First-principles data

We ran G0W0@r2SCAN on ScSe2S (Cmcm, no. 63) and found that its inelastic mean free path of electrons at 5 eV by G0W0 is 1.8 nm, its lifetime of holes at 2 eV by G0W0 is 19.0 fs and its inelastic mean free path of holes at 2 eV by G0W0 is 9.1 nm.